Calculated properties

- hydroxylated monoclinic HfO2(-111), with 2.3 terminal OH and 2.3 bridging OH per nm², Cl atom (in C2H6ClSi; bonded to Si, and to Hf of the surface) of reacted SiMe2Cl2 (split into C2H6ClSi (on Hf and O) and Cl (on Hf)), coverage 0.76 per nm²: r2SCAN on r2SCAN+rVV10 geometries (remark: other products may be lower) Q_Bader of Cl (ground state) -0.77 e, Cl Bader charge (core-hole state, incl. hole charge) -0.02 e, increase in the adsorbate's Bader electron population with the core hole (an overestimate of the charge transfer) 0.16